Q: What does DFT-r2SCAN give for Au3Pt (No. 123)?
A: The elastic shear modulus is 23 GPa and the E is 66 GPa.

Q: What does DFT-r2SCAN give for GeNi2Sc (No. 225)?
A: The formation energy from the elements is -0.5 eV per atom.

Q: What does DFT-HSE06 give for ZnBe2Se3 (Imm2)?
A: The computed bandgap energy is 3.4 eV.

Task: estimate the DD-RSH-CAM with spin-orbit coupling result for Li3GaSiO5 (Pna21).
Answer: computed energy by which the lowest direct gap exceeds the band gap with the DD-RSH-CAM functional 0.15 eV

Q: What does DFT-r2SCAN give for Co2Ge2U (No. 139)?
A: The formation energy from the elements is -0.4 eV per atom.

Task: estimate the r2SCAN+rVV10 result for Se3Zr2 (No. 12).
Answer: bulk modulus B_0 74 GPa

Task: estimate the DFT-r2SCAN result for Mn5Al (C2/m) (wavelength: 633, thickness: 10).
Answer: smallest principal plasma frequency ħω_p 2.21 eV, ω_p,mid/ω_p,max (principal values) 0.92, reflectance R at λ = 633 nm 49 %, −ε′/ε″ (633 nm) 0.00, lightness in CIE L*a*b* colour space 74 and color coordinate a* -1

Q: What does r2SCAN+rVV10 give for AgO4P (No. 15)?
A: The density ρ is 4.26 g/cm^3, the signed distance to the hull of all other phases (positive above) is 46 meV atom⁻¹ and the cohesive energy is 4.42 eV per atom.

Task: estimate the DFT-r2SCAN result for Hf3O12Pb4Ti (0 1 0) (No. 6).
Answer: surface formation energy 1.3 J/m^2

Q: What does DFT-r2SCAN give for BFeTa (No. 189)?
A: The largest atom-resolved magnetic moment is 1.64 μB, the net magnetization is 0.12 T, the magnitude of the spin polarisation P at the Fermi energy is 28 % and the energetic preference for ferromagnetism over the lowest-lying alternative ordering is -107 meV per magnetic atom.

Task: estimate the r2SCAN+rVV10 result for Li2PbGeS4 (I-42m).
Answer: formation energy from the elements -1.0 eV per atom

Q: What does Boltzmann transport at a constant relaxation time (r2SCAN's bands fitted to HSE06's, with spin-orbit coupling) give for sphalerite (SZn)?
A: The maximum n-type power factor at 600 K (τ = 10 fs) is 5.0 μW/(cm K²), the (S²σ)_max for electron doping along the highest-PF axis (CRTA, τ = 10 fs, T = 600 K) is 5.0 μW/(cm K²), the peak thermoelectric power factor (PF) for holes at 600 K with a constant relaxation time of 10 fs is 47.5 μW/(cm K²), the best-axis power factor S²σ at optimal hole doping at 600 K for a relaxation time of 10 fs is 47.5 μW/(cm K²), the conductivity mass for p-type doping of 10²¹ cm⁻³ at 600 K is 0.81 m_e and the Seebeck coefficient at 600 K and a hole concentration of 10²¹ cm⁻³ in the constant relaxation time approximation is 116.6 uV/K.

Q: What does DFT-HSE06 give for AgFSSr (No. 129)?
A: The computed bandgap energy is 2.3 eV.

Task: estimate the DFT-r2SCAN result for defect chalcopyrite Al2Te4Zn.
Answer: a-axis lattice thermal conductivity at room temperature (r2SCAN, phonon BTE) 6.00 W/m·K, BTE-calculated b-direction phonon thermal conductivity κ_ph at room temperature in r2SCAN 6.00 W/m·K, lattice thermal conductivity along the c axis at room temperature (BTE, r2SCAN) 6.58 W/m·K, phonon MFP at 50% of cumulative κ_L at room temperature from the Boltzmann transport equation with r2SCAN 99.6 nm, mean κ_lat at room temperature with no phonon–isotope scattering (r2SCAN phonon BTE) 6.39 W/m·K and relative weight of four-phonon processes in the scattering of heat-conducting phonons at room temperature (r2SCAN Boltzmann transport) 8.0 %

Task: estimate the DFT-r2SCAN result for CN2Y6 (No. 12).
Answer: mean atomic volume 22 Å³/atom

Q: What does DFT-HSE06 give for AgZnInSe3 (Cm)?
A: The computed smallest direct band-gap energy E_g,dir is 0.92 eV.